First-principles data

PBEsol run on Sr2MgZn [P4/mmm], shear strain of +3.38% between the [100] and [001] directions (remark: without LO-TO splitting) finished: top zone-centre optical mode = 172 cm-1
PBEsol run on Ba2Sb2O5 [P21/c] finished: heat of formation = -2.1 eV atom⁻¹
PET-OMat-S (machine-learned potential) run on niobium(II) oxide [Pm-3m], -0.5% strain applied along the [111] axis finished: lowest zone-center optical phonon frequency (negative if imaginary) = 132.0 cm-1
r²SCAN run on MnRhPtGa [F-43m], on the lattice of MnRhPtAl finished: average distance from each atom to its closest neighbor = 2.635 Å, mean bond length between the Ga site and its 8 nearest neighbours = 2.635 Å